DFT results

We ran SevenNet-0 (machine-learned potential) on intermetallic Ca2Zn3La (P4/mmm) and found that its lowest ω_opt(Γ) (< 0 if imaginary) is 54.47 cm⁻¹.

When CuAu-ordered AlCuSe2 (P-4m2) (+1.6% strain along [110], no Poisson relaxation) is calculated with HSE06+D3, the lowest ω_opt(Γ) (< 0 if imaginary) is 59.97 cm⁻¹.

When calcium zirconium oxide (CaZrO3) (R3c) is calculated with HSE06 hybrid DFT, the lowest ω_opt(Γ) (< 0 if imaginary) is 177.1 cm⁻¹.

We ran r2SCAN meta-GGA on Z phase (CrTaN) (-0.5% (100) biaxial strain) and found that its lowest ω_opt(Γ) (< 0 if imaginary) is 111.9 cm⁻¹.

When intermetallic AuAg3 (I4/mmm) is calculated with EAM (force field), the lowest ω_opt(Γ) (< 0 if imaginary) is 101.1 cm⁻¹.

We ran MACE-MPA-0 (machine-learned potential) on cobalt hafnium niobium silicide (Co4HfNbSi4) (Cmmm) and found that its lowest ω_opt(Γ) (< 0 if imaginary) is 80.49 cm⁻¹.

We ran optB88-vdW on CH3Cl (Cmc21) (at 6 GPa) and found that its lowest ω_opt(Γ) (< 0 if imaginary) is 134.9 cm⁻¹.

We ran SevenNet-0 (machine-learned potential) on intermetallic Pt5Au (P4/mmm) and found that its lowest ω_opt(Γ) (< 0 if imaginary) is 40.44 cm⁻¹.

We ran GGA-PBEsol on TaAu5 (C2/m) (+1.5% biaxial strain in the (001) plane) and found that its lowest ω_opt(Γ) (< 0 if imaginary) is 47.96 cm⁻¹.

When Al3InAsSb3 (R3m) is calculated with GGA-PBEsol, the lowest ω_opt(Γ) (< 0 if imaginary) is 31.89 cm⁻¹.

When MgLaCuP2 (P3m1) is calculated with GGA-PBEsol, the lowest ω_opt(Γ) (< 0 if imaginary) is 104.1 cm⁻¹, the average lattice thermal conductivity at 300 K is 2.517 W m⁻¹ K⁻¹, the 300 K lattice thermal conductivity (LTC) transverse to the c axis is 3.071 W m⁻¹ K⁻¹, the lattice contribution to the c-axis thermal conductivity at 300 K is 1.410 W m⁻¹ K⁻¹ and the directionally averaged lattice thermal conductivity at 300 K without isotope scattering is 2.539 W m⁻¹ K⁻¹.

When cesium gold copper arsenide (Cs4AuCuAs2) (C2/m) is calculated with r2SCAN meta-GGA, the lowest ω_opt(Γ) (< 0 if imaginary) is 34.05 cm⁻¹.

We ran GGA-PBEsol on beryllium lithium vanadium oxide (BeLiVO4) (I-4) (+0.75% (100) biaxial strain) and found that its lowest ω_opt(Γ) (< 0 if imaginary) is 214.9 cm⁻¹, its average ε∞ is 3.528 and its static refractive index n(0) averaged over directions is 1.878.

When Ga2Sb2TeS3Se2 (P1) (in the Ga2Al2TeS3Se2 lattice) is calculated with r2SCAN meta-GGA, the lowest ω_opt(Γ) (< 0 if imaginary) is 40.06 cm⁻¹.

When Ca3PN3 (P4/mmm) is calculated with HSEsol, the lowest ω_opt(Γ) (< 0 if imaginary) is -621.8 cm⁻¹.

When Al3N2P (P3m1) is calculated with PET-OMAD-S (machine-learned potential), the lowest ω_opt(Γ) (< 0 if imaginary) is 136.8 cm⁻¹.

We ran PET-MAD-S 1.6 (machine-learned potential) on AlGa3BN5 (R3m) and found that its lowest ω_opt(Γ) (< 0 if imaginary) is 95.50 cm⁻¹.

When ilmenite-type NiMnO3 is calculated with GGA-PBEsol, the lowest ω_opt(Γ) (< 0 if imaginary) is 196.6 cm⁻¹.

When CsO2F2 (C2/m) is calculated with HSE06 hybrid DFT (remark: doubtful: it relaxed to a cell whose proportions differ from the given one's by over 8%), the lowest ω_opt(Γ) (< 0 if imaginary) is -93.43 cm⁻¹.

When zirconium titanium germanide (ZrTiGe2) (P2/m) is calculated with HSE06 hybrid DFT, the lowest ω_opt(Γ) (< 0 if imaginary) is 99.25 cm⁻¹.

We ran GFN1-xTB (tight binding) on Sn3Ge4C (P3m1) and found that its lowest ω_opt(Γ) (< 0 if imaginary) is -30.69 cm⁻¹.

When Ca2PF (Pmmn) ((001)-plane biaxial strain: +3%, cell clamped out of plane) is calculated with PBEsol+D3, the lowest ω_opt(Γ) (< 0 if imaginary) is 86.74 cm⁻¹.

When Cd4Hg2S4TeSe (P1) is calculated with r2SCAN meta-GGA, the lowest ω_opt(Γ) (< 0 if imaginary) is 25.94 cm⁻¹.

We ran GGA-PBEsol on cesium rubidium calcium hydride (CsRbCaH4) (I4mm) ([100]–[001] shear strain: +4.5%) and found that its lowest ω_opt(Γ) (< 0 if imaginary) is 53.57 cm⁻¹, its average ε∞ is 3.272 and its static refractive index n(0) averaged over directions is 1.809.

We ran EAM (force field) on intermetallic TiAg2Au (I4/mmm) and found that its lowest ω_opt(Γ) (< 0 if imaginary) is 95.91 cm⁻¹.

When Al4PAs2Sb (R3m) is calculated with SOGGA, the lowest ω_opt(Γ) (< 0 if imaginary) is 44.83 cm⁻¹.

We ran DFT-LDA on indium bismuth antimonide (In4BiSb3) (I4mm) (at 2 GPa) and found that its lowest ω_opt(Γ) (< 0 if imaginary) is 32.50 cm⁻¹.

We ran GGA-PBEsol on intermetallic Mg2ScAl (P4/mmm) and found that its lowest ω_opt(Γ) (< 0 if imaginary) is 191.3 cm⁻¹.

When Sc2AuAl3 (R-3m) is calculated with GGA-PBEsol, the lowest ω_opt(Γ) (< 0 if imaginary) is 98.29 cm⁻¹, the 300 K lattice-scattering resistivity in the basal plane is 24.19 μΩ·cm, the phonon-limited electrical resistivity ρc at 300 K is 15.81 μΩ·cm, the electron-phonon coupling constant λ is 0.367 and the electron MFP at 300 K is 5.384 nm.

We ran GFN1-xTB (tight binding) on sodium silver bromide (NaAg4Br5) (I4/mmm) (+1.6% (001) biaxial strain) and found that its lowest ω_opt(Γ) (< 0 if imaginary) is 12.35 cm⁻¹.

When SnCd2SiP4 (I-4) is calculated with PET-OMat-S (machine-learned potential), the lowest ω_opt(Γ) (< 0 if imaginary) is 61.99 cm⁻¹, the average lattice thermal conductivity at 300 K is 10.19 W m⁻¹ K⁻¹, the 300 K lattice thermal conductivity (LTC) transverse to the c axis is 10.52 W m⁻¹ K⁻¹, the lattice contribution to the c-axis thermal conductivity at 300 K is 9.531 W m⁻¹ K⁻¹ and the directionally averaged lattice thermal conductivity at 300 K without isotope scattering is 10.51 W m⁻¹ K⁻¹.

When Ca3SeC3 (Cmmm) (+0.5% [010] uniaxial strain) is calculated with PBEsol+D4, the lowest ω_opt(Γ) (< 0 if imaginary) is 45.91 cm⁻¹.